DFT results

According to ωB97M-V/SMD//B3LYP-D4, the intermediate in the aqueous oxidation of the Si-C bond of Si(OSiH3)2(OH)-CH3 (a cluster model of a low-k organosilicate) by H2O2 (3 further explicit waters, etchant at 1 mol/L, multistep oxidation; at this point: adduct) has a Si-C Wiberg bond order (bond to the leaving group) of 0.76, an intrinsic atomic orbital charge on the central Si of 1.77 e and an intrinsic atomic orbital charge on the leaving C of -0.91 e.
At the ωB97M-V/SMD//B3LYP-D4 level, the intermediate in the aqueous cleavage of the Si-C bond of SiF3-CH2OH (a cluster model of a low-k film, as made or after a plasma) by acid hydrolysis with H3O⁺ (3 further explicit waters, etchant at 1 mol/L, associative path; at this point: adduct) shows a Si-C Wiberg bond order (bond to the leaving group) of 0.73, an intrinsic atomic orbital charge on the central Si of 1.92 e, an intrinsic atomic orbital charge on the leaving C of -0.50 e and a Si-O Wiberg bond order (new bond) of 0.64.
At the ωB97M-V/SMD//B3LYP-D4 level, the second transition state in the aqueous cleavage of the Si-C bond of SiF3-CH2Cl (a cluster model of a low-k film, as made or after a plasma) by acid hydrolysis with H3O⁺ (3 further explicit waters, etchant at 1 mol/L, associative path; at this point: Si-O forms, Si-C breaks and H transfer) shows a Si-C Wiberg bond order (bond to the leaving group) of 0.37, an intrinsic atomic orbital charge on the central Si of 2.01 e and an intrinsic atomic orbital charge on the leaving C of -0.67 e.
At the ωB97M-V/SMD//B3LYP-D4 level, the intermediate in the aqueous cleavage of the Si-C bond of Si(CH3)(OH)2-CH3 (a cluster model of a low-k organosilicate) by F⁻ (3 further explicit waters, etchant at 1 mol/L, associative path; at this point: adduct) shows a Si-C Wiberg bond order (bond to the leaving group) of 0.78, an intrinsic atomic orbital charge on the central Si of 1.71 e, an intrinsic atomic orbital charge on the leaving C of -0.91 e and a Si-F Wiberg bond order (new bond) of 0.42.